AgCuNiSn(100) surface in Pmn2_1, No. 31, slab thickness = 4.5 Å by GGA-PBE → density of states within about 0.2 eV of the Fermi level 0.554 states/eV per atom
AlB2 in P6/mmm, No. 191, substitutional lead on the aluminum site, 1 out of 18 by GGA-PBEsol → lattice constant a 3.013 Å, lattice constant c 3.356 Å, mean distance from the doped site to its 12 nearest neighbours 2.559 Å, change in volume per atom 3.914 %